Computed values

Ca4TiRuO8 in Cmmm / MACE-MPA-0 (machine-learned potential) (remark: without LO-TO splitting) / maximum zone-center phonon frequency (no LO-TO splitting): 832 cm-1
orthorhombic magnesium orthotitanate in Imma, orthorhombic / GGA-PBEsol / V/N: 10.7 Å3/atom
rhombohedral Cu8In3Sn in R3m, rhombohedral / PET-MAD-S 1.6 (machine-learned potential) / min. optical phonon freq. at Γ (imag. as negative): 46.76 cm-1
rhombohedral Ti7Ni6 in R-3m, rhombohedral / optPBE-vdW / V/N: 13.8 Å3/atom